DFT results

Formula	Symmetry	Case	Theory	Remark	Result
RuSi	Pm-3m	(110)[001] shear superimposed on a constant hydrostatic tensile stress of 2 GPa, other stress components relaxed, stress and strain relative to the hydrostatic state	r²SCAN	past the first instability in r2SCAN	distance between the Ru-Si neighbours that the load stretches most (at 35% shear strain) 3.178 Å
Zn5 cluster on Rh(111)	-	non-reacted adsorption configuration	PBEsol	the same calculation in r2SCAN+rVV10 missed its lab check; a larger cell may hold a lower, longer shape	energy of the heaped or upright form less the flat-lying form 0.74 eV